DFT results

* Ti₂NbGe₂(100) surface (P4/mbm, #127), 6.8 Å thin film: PBEsol work function 4.1 eV
* In₂Sn₅(100) surface (Immm, #71), 5.0 Å thin film: HSEsol work function 4.1 eV
* Nb₄NiInC₂(112̄0) surface (P6̄m2, #187), 4.7 Å thin film: r2SCAN work function 3.9 eV
* CaAu₂Si₂(100) surface (I4/mmm, #139), 6.5 Å thin film: HSE06 work function 4.2 eV
* Ti₃NbFe₂(110) surface (P4/mmm, #123), 10.4 Å thin film: MGGAC work function 4.4 eV
* Ni₃AuSb₈(0001) surface (R3̄, #148), 7.3 Å thin film: r2SCAN work function 4.6 eV
* V₂AuS₄(110) surface (Imm2, #44), 6.1 Å thin film: rMS-RPBEl work function 4.8 eV
* CaMg₄Ag₂(001) surface (P4₂/mnm, #136), 9.1 Å thin film: HSE06 (remark: doubtful: the k-mesh, or the interpolation on it, may be too coarse) work function 3.5 eV
* V₂Pd₃(110) surface (I4/mmm, #139), 7.6 Å thin film: r2SCAN (remark: doubtful: the cells may be in different spin or electronic states, so their differences needn't come from the stated change) work function 4.2 eV
* Ni₅Si, (010) thin film, approx. thickness 11 Å, Cu instead of the outermost Ni: HSE12s work function 4.2 eV
* Co₄Ni(001) surface (Immm, #71), 18.3 Å thin film: PBEsol work function 4.5 eV
* AuCu₈, (101) thin film, ~10 Å thick ({311} of the parent cubic lattice): HSE06 work function 4.3 eV
* MnP-type nickel monogermanide(110) surface, 4.3 Å thin film: optB86b-vdW work function 4.9 eV
* Hf₂InN(112̄0) surface (R3m, #160), 4.8 Å thin film: r2SCAN work function 3.7 eV
* ZrCu₂Zn(110) surface (Fm3̄m, #225), 8.7 Å thin film: r2SCAN+D3(BJ) work function 3.9 eV
* CuAu₅Sn₄, (110) thin film, approx. thickness 12 Å, In instead of the outermost Sn: HSE06 work function 4.3 eV